First-principles data

Within r²SCAN, Fe2Pd5Au2 (C2/m, No. 12) is found to have an E_f of -0.10 eV/atom. The (110) surface of TaMnCoAl (F-43m) (no spin) was studied in r²SCAN, where its surface energy σ equals 3.01 J/m2. Within r²SCAN, LiMgAl3Si9O24 (R3, No. 146) is found to have a mass density of 1.86 g/cm³, an E_compound − E_competing phases of 103 meV per atom and an E_coh of 6.24 eV/atom. BiIn2O3F3 (P2_1/c, No. 14) was studied in r²SCAN, where its electronic dielectric permittivity εel (r2SCAN meta-GGA) equals 3.90. MoSeS (P-3m1, No. 164) was studied in r2SCAN+rVV10, where its mass density equals 5.87 g/cm³, its E_compound − E_competing phases equals 16 meV per atom and its E_coh equals 4.78 eV/atom. V(Ag)^0 in Zr5AgHg2 (P4_2/mcm, No. 132) (Ag-rich) was studied in r²SCAN, where its E_f equals 1.39 eV. Within r²SCAN, Co3Ga2Sn (P4/nmm, No. 129) is found to have a volume of 14.6 Å³ per atom. CsScWO3F4 (P1) was studied in r2SCAN+rVV10, where its volume equals 16.6 Å³ per atom. MgRh2Ge2 (P-3m1, No. 164) was studied in RPBE, where its Ead of H using RPBE equals 0.04 eV. Within HSEsol, Mg3Zn8GaTe12 (P1, No. 1) is found to have a volume of 29.4 Å³ per atom. Within r²SCAN, ScNiB3 (R-3m, No. 166) is found to have a computed electronic band gap of 0.00 eV. GdCu18In8Ga9O36 (P-3m1, No. 164) was studied in r²SCAN, where its G-modulus equals 45 GPa and its E-modulus equals 122 GPa. Within r²SCAN, InTa6Si6N15 (P-62m, No. 189) is found to have a bulk modulus B0 of 128 GPa. Within RPBE, the (010) surface of LaY5NiCuGe4 (P2/c) (remark: on (010), next to Cu, Ge, La and Y) is found to have an E_ads(dissociated N2, adjacent fragments, RPBE) of -1.69 eV. Within GGA-PBEsol, Ta26W3Bi (P4/mmm, No. 123) is found to have a net magnetic moment μ of 0.00 μ_B/atom. Within r²SCAN, a (410) slab of BaIn2O4 (Pnma, No. 62) is found to have a surface energy σ of 0.98 J/m2.